Computed values

formula  symmetry  system  method  remark  result
Zn2SSe  P-4m2  +2.4% uniaxial strain along [001], other dimensions held  LDA  -  energy relative to the unstrained cell 3.803 meV/atom; uniaxial stress, positive in tension 2.487 GPa
Y2NP  R-3m, No. 166  uniaxial [1-100] strain of +1.6%, laterally clamped  PET-OMAD-S (machine-learned potential)  -  energy relative to the unstrained cell 2.727 meV/atom; uniaxial stress, positive in tension 3.023 GPa
WMoSe2Te2  P-6m2, No. 187  biaxial ε∥ = -1.5%, (0001) plane  SevenNet-0+D3(BJ) (machine-learned potential)  -  energy relative to the unstrained cell 5.768 meV/atom; mean in-plane stress, positive in tension -2.819 GPa
MnFe2Co  Cmmm, No. 65  biaxial ε∥ = +4.5%, (100) plane  GGA-PBEsol  doubtful  energy relative to the unstrained cell 38.13 meV/atom
clinopyroxene calcium magnesium metasilicate  -  biaxial ε∥ = -1%, (001) plane  LDA  -  energy relative to the unstrained cell 1.997 meV/atom; mean in-plane stress, positive in tension -2.675 GPa
Pb3LaTa3O12  R3m  -1% uniaxial strain along [0001]  PET-OMAD-S+D3(BJ) (machine-learned potential)  -  energy relative to the unstrained cell 0.656 meV/atom; uniaxial stress, positive in tension -1.559 GPa
HfSi2O6  C222  +1% uniaxial strain along [010]  MACE-MPA-0+D3(BJ) (machine-learned potential)  -  energy relative to the unstrained cell 0.363 meV/atom; uniaxial stress, positive in tension 0.701 GPa
Pt10AuAlP2  Pmmm, No. 47  biaxial ε∥ = +1.5%, (001) plane  MACE-MPA-0 (machine-learned potential)  -  energy relative to the unstrained cell 4.159 meV/atom; mean in-plane stress, positive in tension 2.757 GPa
wurtzite ZnO  P63mc  +0.5% uniaxial strain along [11-20]  GGA-PBE  -  energy relative to the unstrained cell 0.111 meV/atom; uniaxial stress, positive in tension 0.581 GPa
HfW3Mo2N6  P-3m1, No. 164  under biaxial strain of +2% in the (0001) plane, other dimensions fixed  MACE-MPA-0 (machine-learned potential)  -  energy relative to the unstrained cell 20.17 meV/atom; mean in-plane stress, positive in tension 14.46 GPa
TaW3S8  Cm, No. 8  biaxial ε∥ = +2%, (100) plane  PBE+D3(BJ)  -  energy relative to the unstrained cell 11.45 meV/atom; mean in-plane stress, positive in tension 5.318 GPa
Hf4CP4  I4/mmm, No. 139  biaxial ε∥ = -3.6%, (001) plane  GGA-PBEsol  -  energy relative to the unstrained cell 35.32 meV/atom; mean in-plane stress, positive in tension -6.798 GPa